Calculated properties

cobalt monosilicide in P213, S bound to the Co vacancy, S next to 3 Co and 5 Si | r2SCAN | lowest of the three local vibrational mode energies of S (host atoms fixed): 32 meV | second-lowest of the three local vibrational mode energies of S (host atoms fixed): 35 meV | vibrational quantum hν of S in a rigid host (stiffest of three modes): 42 meV